DFT results

When a free-standing (112) slab of tetragonal (P42/nmc) Hf0.5Zr0.5O2 with 8 cation layers (indices based on a 3.6 × 3.6 × 5.2 Å unit cell, alternating Hf/Zr layers, 1 substitution(s) of 2 F for one O per 37 Å² on each side) is calculated with r²SCAN+rVV10 (remark: not checked against measurements), the energy of the parent bulk crystal relative to the bulk monoclinic (P21/c) phase is 94.9 meV per cation.

We ran PBEsol on r²SCAN+rVV10 geometries on a free-standing (110) slab of tetragonal (P42/nmc) HfO2 with 6 cation layers (1 adsorbed H2O per face per 26 Å² surface unit cell, indices based on a 3.6 × 3.6 × 5.2 Å unit cell) (remark: not checked against measurements) and found that its energy of the parent bulk crystal relative to the bulk monoclinic (P21/c) phase is 134.8 meV per cation.